RPBE run on Ga2In≡As• dangling-bond center near the Al2O3/In0.5Ga0.5As(110) interface, 1.0 Å into the In0.5Ga0.5As from interface 1, the upper (110) face of In0.5Ga0.5As against Al2O3, total charge 0, reaction: As• + H2O → As-OH + H (remark: one path at one site in one model; the released atom ends up bonded, not free; an end point may not be fully relaxed; not checked against measurements) finished: final-state energy on the reaction path, measured from the unreacted neutral dangling bond and isolated H2O = 1.98 eV